Crystal, Symmetry, Case, Method, Mean atomic volume [A^3/atom]
WTiS4, "Imma, No. 74", at 20 GPa, DFT-r2SCAN, 15.4
Cd4SSeTe2, "Pm, No. 6", at 1.5 GPa, MACE-MPA-0 (machine-learned potential), 31.0
Sc2Cd3SnO8, "Cm, No. 8", -, DFT (LDA), 13.4
Zr2O3S, Pmm2, -, DFT-PBE, 16.9